DFT results

[r²SCAN] CaCuP (P6_3/mmc), (11-20) facet, 6.0 Å film: surface formation energy = 1.28 J/m^2
[GGA-PBE] zircon-type BNbO4, (110) facet, 6.5 Å film (remark: doubtful: it includes the strain energy of another functional's geometry): surface formation energy = 1.14 J/m^2
[DFT-LDA] wurtzite InSb (P63mc), (10-10) surface, 8.0 Å film (remark: doubtful: it includes the strain energy of another functional's geometry): surface formation energy = 0.43 J/m^2
[PW91] NaBiSeTe (R3m), (11-20) facet, 8.7 Å film (remark: doubtful: it includes the strain energy of another functional's geometry): surface formation energy = 0.30 J/m^2
[DFT-LDA] ZrOSe (P2_13), (001) facet, 11.6 Å film (remark: doubtful: it includes the strain energy of another functional's geometry): surface formation energy = 1.41 J/m^2
[PET-OMAD-S (machine-learned potential)] MoPt2-type VNi2, (001) facet, 11.3 Å film: surface formation energy = 2.76 J/m^2
[PET-OMat-S (machine-learned potential)] D022 TaAl3 (I4/mmm), (100) surface, 5.8 Å film: surface formation energy = 1.97 J/m^2
[GGA-PBEsol] TiTaRu2 (P4/mmm), (110) facet, 4.3 Å film: surface formation energy = 2.46 J/m^2
[GGA-PBEsol] eta-Fe2C, (001) facet, 4.2 Å film: surface formation energy = 3.00 J/m^2
[DFT-LDA] Ca2NH (P-3m1), (10-10) facet, 9.0 Å film (remark: doubtful: it includes the strain energy of another functional's geometry): surface formation energy = 0.91 J/m^2
[PET-OMat-S (machine-learned potential)] PtPdSi2 (Pmn21), (100) surface, 7.2 Å film: surface formation energy = 1.31 J/m^2
[PBE+D3(BJ)] MgZn3O4 (Cm), (010) facet, 4.9 Å film (remark: doubtful: it includes the strain energy of another functional's geometry): surface formation energy = 1.40 J/m^2